Computed values

Compound & Space group & Case & Method & Remark & Result \\
\hline
WAg intermetallic & #166 & - & PBEsol & - & ρ 15.14 g/cm^3; average distance from each atom to its closest neighbor 2.756 angstrom; length of lattice vector a 2.756 angstrom; lattice parameter c 14.59 angstrom; minimum distance from W to any other atom 2.756 angstrom \\
WMoSeSTe2 & P3m1 & - & LDA & doubtful & CBM effective mass 0.54 m_0 \\
ordered In0.8Ga0.2P0.4Sb0.6 & #160 & +1.6% uniaxial strain along [0001] & PBE & - & mean atomic volume 31 Å3/atom \\
MnFe2Pt intermetallic & #25 & -3% uniaxial strain along [010] & LDA & - & net magnetic moment μ 2.2 μ_B/atom \\
gallium(III) sulfide & #164 & on the lattice of In2S3 & PET-OMat-S+D3(BJ) (machine-learned potential) & - & modulus of rigidity (Hill average) 8.39 GPa; Hill-averaged Young's modulus 19.67 GPa; elastic stiffness coefficient c11 64.07 GPa; elastic stiffness coefficient c12 29.17 GPa; elastic stiffness coefficient c13 -4.48 GPa; elastic stiffness coefficient c33 1.75 GPa \\
ScMnCo & Amm2 & +1% biaxial strain in the (100) plane & MACE-MPA-0 (machine-learned potential) & - & elastic strain energy 2.098 meV/atom; average of the two in-plane principal stresses (tension taken as positive) 2.359 GPa \\
ordered In0.5Ga0.5P & #156 & - & LDA & - & softest optical mode frequency at q = 0 (negative if unstable) 61.08 cm-1 \\
RhPtCu2 & P4/mmm & on the lattice of RhPtAl2 & PBE & - & calculated band gap 0.0 eV \\